Simulation summary

We ran PET-OMat-S (machine-learned potential) on TaRuRhAl [P4mm, #99] and found that its elastic stiffness constant C$_{44}$ is 89.42 GPa, its ν (Hill average) is 0.349, its speed of sound (longitudinal, polycrystalline) is 5.142 km s⁻¹, its polycrystalline transverse sound velocity is 2.478 km s⁻¹ and its Debye characteristic temperature from elastic data is 337.6 K. When TaWMo [P3m1, #156] is calculated with PET-OMat-S (machine-learned potential), the ΔH$_{f}$ is -0.10 eV per atom.